First-principles data

We ran PET-OMat-S (machine-learned potential) on chalcopyrite CuBSe2 (under biaxial strain of -3% in the (100) plane) and found that its energy relative to the unstrained cell is 13.68 meV/atom and its mean in-plane stress, positive in tension is -4.293 GPa.